Task: estimate the HSE12s result for the (110) face of Pd5MnMg4 in P4/mmm, tetragonal (8.5 Å thin film) (remark: not the ground state; doubtful: it includes the strain energy of another functional's geometry).
Answer: surface energy per unit area 1.14 J/m^2

Task: estimate the HSE06 result for the (11-20) face of Eu2PBr in R-3m, rhombohedral (6.3 Å thin film) (remark: doubtful: it includes the strain energy of another functional's geometry).
Answer: surface energy per unit area 0.77 J/m^2

Q: What does HSE06 give for a neutral Ge vacancy in Zr4GaGeC2 in P-6m2 (32-atom cell, from the pure elements) (remark: doubtful: it includes the strain energy of another functional's geometry)?
A: The energy of formation is 2.49 eV.

Task: estimate the PBEsol0 result for TlKCl4 in I41/a, tetragonal.
Answer: calculated Eg 4.38 eV

Task: estimate the HSE06 result for the (010) surface of CuCdGaS3 in Cm (7.7 Å film).
Answer: ionization potential 6.04 eV

Q: What does r²SCAN give for a neutral hydrogen vacancy defect (Vac_H) in PdFr2H6 in Fm-3m, cubic (36-atom supercell) (remark: doubtful: differences from other cells or methods may come from unequal k-meshes, smearings or other settings)?
A: The largest single-site spin moment (m_max) is 0.188 μB.

Q: What does PBEsol give for the (110) surface of TaNbCo in Fmmm (8.5 Å film)?
A: The N(E) within ~0.2 eV of EF is 1.097 states/eV per atom.

Q: What does TM give for TiRhSi in Pnma?
A: The cell volume per atom is 14.2 Å3/atom.